At the r2SCAN+rVV10 level, the band of the C-H stretch of CH2 bonded to C and N (the higher in wavenumber of 2 such; 7 modes per cell) at the reacting site after the step O-H* + Hf(NEt2)4 → O-Hf(NEt2)3* + HNEt2 on hydroxylated α-cristobalite SiO₂(101) (single silanols, 4.9 OH/nm²) (cell covering 1.6 square nanometres) (remark: not checked against measurements; the product may have lower forms) shows an IR intensity per cell with the field normal to the surface of 12 km/mol.